{"formula": "H-covered Ru(0001) (θ = 1 ML, fcc sites)", "case": "O atom (in C4H10AlO; bonded to C and Al, and to Ru of the surface) of reacted AlMe2(OiPr) (split into C4H10AlO (on Ru) and CH4 (with H from the slab, with no bond to the surface)), surface coverage 0.99 nm⁻²", "xc": "r2SCAN ΔSCF on r2SCAN+rVV10 geometries", "remark": "not checked against measurements; other products may be lower", "core-level O 1s binding-energy shift (relative to O bonded to C and Al in gaseous AlMe2(OiPr), after adding the adsorbate-free surface's work function) [eV]": -1.09, "initial-state part of the O 1s shift (relative to O bonded to C and Al in gaseous AlMe2(OiPr), after adding the adsorbate-free surface's work function) [eV]": 1.48, "final-state (screening) part of the O 1s shift (relative to O bonded to C and Al in gaseous AlMe2(OiPr), after adding the adsorbate-free surface's work function) [eV]": -2.57}
{"formula": "one adsorbed Ru atom on an Ag(110) substrate", "xc": "transition-state theory on r2SCAN+rVV10", "remark": "this method missed its lab check on barriers; the adatom is metastable, as it's lower once it enters or rearranges the surface", "k_hop,2 per path, second-easiest direction (T = 25 °C) [s⁻¹]": 1e-15, "k_hop,2 per path, second-easiest direction (T = 100 °C) [s⁻¹]": 3.6e-10, "k_hop,2 per path, second-easiest direction (T = 250 °C) [s⁻¹]": 0.00076, "k_hop,2 per path, second-easiest direction (T = 400 °C) [s⁻¹]": 2.4}
{"formula": "Si (silicon)", "case": "single vacancy adjacent to F in an interstitial position, charge -1, spin 1, about C3v symmetry, nucleus: Si with 4 Si at 2.35 to 2.36 Å, 3.89 Å from the atom with the most spin, mean of 3 alike", "xc": "r2SCAN on HSE06 geometries", "remark": "the isotropic part lacks core polarization", "isotropic part of the ²⁹Si hyperfine tensor [MHz]": -12.7, "b(²⁹Si) (A∥ = a + 2b) [MHz]": -1.56}
{"formula": "scission of surface-bound SiH(CH3)2 into surface-bound SiHCH3 and CH3 on Ir(111)", "xc": "harmonic transition-state theory on RPBE//rev-vdW-DF2", "remark": "the path may rise further; only an estimate, as no saddle converged; a reactant or product has no intact minimum; further bonds break past the saddle", "log10 of the rate constant of the forward reaction in s⁻¹ at 200 °C": 10.2, "log10 of the rate constant of the forward reaction in s⁻¹ at 300 °C": 10.5, "log10 of the rate constant of the forward reaction in s⁻¹ at 400 °C": 10.7}
{"formula": "GaAs (gallium arsenide)", "case": "K replacing Ga, defect charge -2, K relaxes away from the ideal site", "xc": "HSE06 hybrid DFT", "remark": "from a small supercell, whose images affect the defect strongly; rough, as an atom is too loosely held to be harmonic", "on-site force constant of K along the softest direction [eV/Å²]": 3.0, "middle eigenvalue of the on-site force-constant matrix of K [eV/Å²]": 3.0, "on-site IFC of K (stiffest axis) [eV/Å²]": 8.3}
{"formula": "β-ZrF4(100)", "case": "reaction Zr* + 4 F* + 2 NH3(g) → Zr vacancy + ZrF4(NH3)2(g) at a top Zr atom (originally bonded to 6 F), 1.54 nm² cell", "xc": "HSE06-D3(BJ)//r2SCAN+rVV10", "remark": "not checked against measurements", "overall reaction energy, normalised to the number of atoms removed [eV]": 1.31}
{"formula": "a free-standing (010) film of 6 cation layers cut from polar orthorhombic (Pca21) Hf0.5Zr0.5O2", "case": "polar axis c, Hf and Zr in alternate planes, with 1 × (O replaced by NH) on each face per 27 Å² cell", "xc": "one-shot HSE06 on r2SCAN+rVV10 orbitals and geometries", "remark": "not checked against measurements; sensitive to the arrangement of H", "ionization potential change ΔI compared with the bare slab (bulk valence band top to vacuum level, both faces averaged) [eV]": -0.85}
{"formula": "β-silicon nitride", "case": "P replacing Si adjacent to a vacant N site, charge +1, spin 1/2, on the N site with 3 Si at a mean 1.74 Å, about C1 symmetry, nucleus: N with 3 Si at 1.72 to 1.74 Å, 4.48 Å from the atom with the most spin", "xc": "HSE06 hybrid DFT", "remark": "this charge is never the stable one", "N_p↑ − N_p↓ in the atom's PAW sphere [electrons]": 0.040}